Calculated properties

GaZn$_{2}$LiS$_{4}$ (I$\bar{4}$2m); r2SCAN+D3(BJ); theoretical direct band gap: 3.070 eV